Computed values

Q: What does r²SCAN give for Ag₄BaGe (#63)?
A: The ΔH_f is -0.1 eV atom⁻¹.

Task: estimate the r²SCAN result for Nb₂PZr (#63).
Answer: number of electrons in occupied 4d states per Zr atom 3.0, band center ε_4d − E_F of occupied Zr states -1.75 eV, number of electrons in occupied 4d states per Nb atom 4.3, band center ε_4d − E_F of occupied Nb states -2.03 eV, number of electrons in occupied 3p states per P atom 3.6 and band center ε_3p − E_F of occupied P states -4.56 eV

Task: estimate the r²SCAN result for Sr2Zn5Sn (Cmcm).
Answer: wavelength of the reflectance dip 450 nm and dip reflectivity R_dip 51 %

Q: What does r2SCAN+rVV10 give for C₁₈H₁₄F₆N₂ (#14)?
A: The number of electrons in occupied 2p states per C atom is 2.6, the VBM-referenced center of mass of the occupied C 2p partial DOS is -5.01 eV, the number of electrons in occupied 1s states per H atom is 0.7, the VBM-referenced center of mass of the occupied H 1s partial DOS is -5.30 eV, the number of electrons in occupied 2p states per N atom is 3.5 and the VBM-referenced center of mass of the occupied N 2p partial DOS is -3.64 eV.

Task: estimate the r²SCAN result for B2 ErZn.
Answer: reflectivity at 450 nm 48 %, reflectivity at 550 nm 52 %, reflectivity at 633 nm 50 % and reflectivity at 650 nm 50 %

Task: estimate the r²SCAN result for Ga₆Ir₅ (#71).
Answer: ΔH_f -0.5 eV atom⁻¹

Task: estimate the r²SCAN result for NbNiZn (#51).
Answer: lightness (L*) 81, a* (CIELAB colour) 2, colour coordinate b* -2 and colour coordinate C* (CIELAB) 3

Q: What does r²SCAN give for AuFe₂Rh (#123)?
A: The ΔH_f is -0.1 eV atom⁻¹.